Computed values

We ran LAK on r2SCAN geometries on a Ga atom (bonded to 4 O; 3.27 Å from the defect) at an O vacancy (charge 0; the missing O was bonded to 1 In and 2 Ga; nearest metals In at 1.6 Å, Ga at 1.6 Å, Ga at 2.5 Å, Ga at 3.3 Å and Ga at 3.6 Å) in low-density amorphous InGaZnO₄ (4.75 g/cm³) (remark: such values missed their lab check; a learned potential made the glass; includes a lasting rearrangement of the glass) and found that its ⁷¹Ga quadrupolar coupling constant C_Q is 9.8 MHz.